DFT results

crystal	system	theory	remark	site-projected s spin magnetisation (PAW sphere) [electrons]	p component of the local spin magnetization in the PAW sphere [electrons]
amorphous InGaZnO4 of low density (5.53 g/cm³)	O atom (neighbours Zn at 1.96 Å (which has 4 O), In at 2.10 Å (4 O), In at 2.28 Å (5 O), In at 2.33 Å (5 O); 2.72 Å from the defect) at an O vacancy (charge +1; the missing O was bonded to 4 In; nearest metals In at 2.2 Å, In at 2.3 Å, In at 2.5 Å, In at 2.5 Å and Ga at 3.5 Å)	DFT (r2SCAN)	a learned potential made the glass; this form is never the stable one in HSE06	0.006	0.048